Simulation summary

[LAK] trigonal KRhSe2 (P-3m1, no. 164), (10-10) slab, 13.2 Å film (remark: doubtful: it includes the strain energy of another functional's geometry): surface formation energy = 0.45 J m⁻²
[r²SCAN] ZrAgAl (P-6m2), (11-20) surface, 6.7 Å film: surface formation energy = 1.69 J m⁻²
[GGA-PBEsol] tetragonal Ni7Al (I4/mmm, no. 139), (100) slab, 7.0 Å film: surface formation energy = 2.63 J m⁻²
[GGA-PBEsol] orthorhombic Ti5NbZn6 (Immm, no. 71), (001) slab, 11.9 Å film: surface formation energy = 1.87 J m⁻²
[r²SCAN] trigonal In4PAsSb2 (P3m1, no. 156), (11-20) slab, 4.4 Å film: surface formation energy = 0.37 J m⁻²
[GGA-PBEsol] rhombohedral In5N3As2 (R-3m, no. 166), (11-20) slab, 5.2 Å film: surface formation energy = 0.74 J m⁻²
[PET-OMat-S (machine-learned potential)] orthorhombic IrCo6Ni5 (Immm, no. 71), (001) slab, 15.7 Å film: surface formation energy = 2.47 J m⁻²
[HISS] monoclinic MnPt6Ni5 (P2/m, no. 10), (001) slab, 6.5 Å film (remark: doubtful: it includes the strain energy of another functional's geometry): surface formation energy = 1.45 J m⁻²
[LDA] trigonal LuAgTe2 (P-3m1, no. 164), (11-20) slab, 10.6 Å film (remark: doubtful: it includes the strain energy of another functional's geometry): surface formation energy = 0.69 J m⁻²
[MACE-MPA-0 (machine-learned potential)] tetragonal FePd4 (I4/m, no. 87), (110) slab, 8.6 Å film: surface formation energy = 1.72 J m⁻²
[MACE-MPA-0 (machine-learned potential)] InPO4 (I-4), (100) surface, 5.2 Å film: surface formation energy = 0.30 J m⁻²
[HSE] Zr2IrPtSi2 (Pmn21), (010) surface, 13.1 Å film (remark: doubtful: it includes the strain energy of another functional's geometry): surface formation energy = 2.55 J m⁻²
[rev-vdW-DF2] orthorhombic PbO2 (Pnnm, no. 58), (100) slab, 12.5 Å film (remark: doubtful: it includes the strain energy of another functional's geometry): surface formation energy = 0.97 J m⁻²
[r²SCAN] tetragonal Rb2NaZrOF5 (I4mm, no. 107), (100) slab, 6.1 Å film: surface formation energy = 0.38 J m⁻²
[LDA] cubic Al5Se8 (F-43m, no. 216), (001) slab, 10.4 Å film (remark: doubtful: it includes the strain energy of another functional's geometry): surface formation energy = 0.31 J m⁻²
[r²SCAN+D3(BJ)-ATM+SOC] orthorhombic Ba2CdAsBi (Cmc21, no. 36), (110) slab, 13.7 Å film (remark: doubtful: it includes the strain energy of another functional's geometry): surface formation energy = 0.73 J m⁻²